{"formula": "Ga₂PAs", "sg": "P3m1, no. 156", "xc": "PBEsol", "lowest q = 0 optical phonon frequency ν_opt (minus sign if imaginary) [1/cm]": 50.46}
{"formula": "MoRuN₂", "sg": "P3̄m1, no. 164", "xc": "PBE", "lowest q = 0 optical phonon frequency ν_opt (minus sign if imaginary) [1/cm]": -116.3}
{"formula": "Sn₂CdPb₂Te₅", "sg": "P4mm, no. 99", "xc": "PET-MAD-S 1.6 (machine-learned potential)", "lowest q = 0 optical phonon frequency ν_opt (minus sign if imaginary) [1/cm]": -41.64}
{"formula": "MoSi2-type AlAu₂", "case": "-3% uniaxial strain parallel to [001]", "xc": "PBEsol", "lowest q = 0 optical phonon frequency ν_opt (minus sign if imaginary) [1/cm]": 99.81}
{"formula": "AlCu₄Co₃", "sg": "P3m1, no. 156", "xc": "SevenNet-0 (machine-learned potential)", "lowest q = 0 optical phonon frequency ν_opt (minus sign if imaginary) [1/cm]": 35.87}
{"formula": "WMg", "sg": "Cmmm, no. 65", "case": "(001) plane strained biaxially by -0.75%", "xc": "PET-OMAD-S (machine-learned potential)", "lowest q = 0 optical phonon frequency ν_opt (minus sign if imaginary) [1/cm]": 104.5}
{"formula": "CuAu-ordered GaInP₂", "sg": "P4̄m2, no. 115", "xc": "PW91", "lowest q = 0 optical phonon frequency ν_opt (minus sign if imaginary) [1/cm]": 80.64}
{"formula": "Ge₃N₄", "sg": "I4̄3d, no. 220", "xc": "PBE", "lowest q = 0 optical phonon frequency ν_opt (minus sign if imaginary) [1/cm]": 143.4, "mean clamped-ion dielectric constant": 5.881}
{"formula": "AlGaSb₂", "sg": "R3m, no. 160", "xc": "PBE", "lowest q = 0 optical phonon frequency ν_opt (minus sign if imaginary) [1/cm]": 45.70}
{"formula": "SiGe", "sg": "P3̄m1, no. 164", "case": "lattice fixed to that of SiSn", "xc": "PET-MAD-S 1.6 (machine-learned potential)", "lowest q = 0 optical phonon frequency ν_opt (minus sign if imaginary) [1/cm]": 104.7}
{"formula": "ZrAl₂BaO₆", "sg": "R32, no. 155", "xc": "MACE-MPA-0 (machine-learned potential)", "lowest q = 0 optical phonon frequency ν_opt (minus sign if imaginary) [1/cm]": -249.5}
{"formula": "Ga₂InAs₃", "sg": "Imm2, no. 44", "case": "+1.5% uniaxial strain parallel to [001]", "xc": "GFN1-xTB (tight binding)", "lowest q = 0 optical phonon frequency ν_opt (minus sign if imaginary) [1/cm]": 37.37}
{"formula": "Bi₈AlGa₇", "sg": "P4̄m2, no. 115", "xc": "PBEsol", "lowest q = 0 optical phonon frequency ν_opt (minus sign if imaginary) [1/cm]": 22.57}
{"formula": "NbAs", "sg": "I4₁md, no. 109", "xc": "r2SCAN", "lowest q = 0 optical phonon frequency ν_opt (minus sign if imaginary) [1/cm]": 148.1}
{"formula": "GaInCu₂O₄", "sg": "P2/m, no. 10", "xc": "MACE-MPA-0 (machine-learned potential)", "lowest q = 0 optical phonon frequency ν_opt (minus sign if imaginary) [1/cm]": 78.86}
{"formula": "Mg₄SeTe₃", "sg": "P3m1, no. 156", "case": "(0001) plane strained biaxially by -0.5%", "xc": "LDA", "lowest q = 0 optical phonon frequency ν_opt (minus sign if imaginary) [1/cm]": 29.02, "mean clamped-ion dielectric constant": 5.479}
{"formula": "SnMgP₂", "sg": "P3m1, no. 156", "xc": "SevenNet-l3i5 (machine-learned potential)", "lowest q = 0 optical phonon frequency ν_opt (minus sign if imaginary) [1/cm]": 80.39}
{"formula": "HfNbPb₂O₆", "sg": "P4/mmm, no. 123", "xc": "SevenNet-l3i5 (machine-learned potential)", "lowest q = 0 optical phonon frequency ν_opt (minus sign if imaginary) [1/cm]": -82.76}
{"formula": "InTiN₂", "sg": "P4/mmm, no. 123", "xc": "LDA", "lowest q = 0 optical phonon frequency ν_opt (minus sign if imaginary) [1/cm]": 71.44}
{"formula": "ZrGeSiN₄", "sg": "Cm, no. 8", "xc": "PBEsol", "lowest q = 0 optical phonon frequency ν_opt (minus sign if imaginary) [1/cm]": -49.86}
{"formula": "Cd₂Zn₂Se₃Te", "sg": "Pmm2, no. 25", "xc": "SevenNet-l3i5 (machine-learned potential)", "lowest q = 0 optical phonon frequency ν_opt (minus sign if imaginary) [1/cm]": 38.55}
{"formula": "ZnHgSeTe", "sg": "R3m, no. 160", "case": "-3% uniaxial strain parallel to [0001]", "xc": "PBE", "lowest q = 0 optical phonon frequency ν_opt (minus sign if imaginary) [1/cm]": 28.76}
{"formula": "rock-salt TiN", "sg": "Fm3̄m, no. 225", "case": "+1.5% uniaxial strain parallel to [001]", "xc": "PBE", "lowest q = 0 optical phonon frequency ν_opt (minus sign if imaginary) [1/cm]": 460.4}
{"formula": "Hf4VC5", "sg": "R-3m", "xc": "SevenNet-l3i5 (machine-learned potential)", "lowest q = 0 optical phonon frequency ν_opt (minus sign if imaginary) [1/cm]": 79.15}
{"formula": "MgLa4P4O", "sg": "P-43m", "xc": "MACE-MPA-0 (machine-learned potential)", "lowest q = 0 optical phonon frequency ν_opt (minus sign if imaginary) [1/cm]": 49.61}
{"formula": "GaInSeTe", "sg": "Ima2, no. 46", "xc": "MACE-MPA-0 (machine-learned potential)", "lowest q = 0 optical phonon frequency ν_opt (minus sign if imaginary) [1/cm]": -38.81}
{"formula": "δ-WN", "sg": "P-6m2", "case": "+3.6% uniaxial strain along [1-100]", "xc": "PBEsol", "lowest q = 0 optical phonon frequency ν_opt (minus sign if imaginary) [1/cm]": 442.3}
{"formula": "Ga₂InYO₆", "sg": "P3̄m1, no. 164", "xc": "SevenNet-l3i5+D3(BJ) (machine-learned potential)", "lowest q = 0 optical phonon frequency ν_opt (minus sign if imaginary) [1/cm]": 88.99}
{"formula": "delta′-NbN", "sg": "P63/mmc", "case": "+1% biaxial strain in the (0001) plane, other dimensions held", "xc": "PBE", "lowest q = 0 optical phonon frequency ν_opt (minus sign if imaginary) [1/cm]": 158.8}
{"formula": "TiHfO₄", "sg": "C2/m, no. 12", "xc": "PBE", "lowest q = 0 optical phonon frequency ν_opt (minus sign if imaginary) [1/cm]": -158.2}
{"formula": "KCs₄F₅", "sg": "C2/m, no. 12", "xc": "SevenNet-l3i5 (machine-learned potential)", "lowest q = 0 optical phonon frequency ν_opt (minus sign if imaginary) [1/cm]": 40.33}
{"formula": "Al3BiAs2O12", "sg": "C2", "xc": "SevenNet-l3i5 (machine-learned potential)", "lowest q = 0 optical phonon frequency ν_opt (minus sign if imaginary) [1/cm]": 37.91}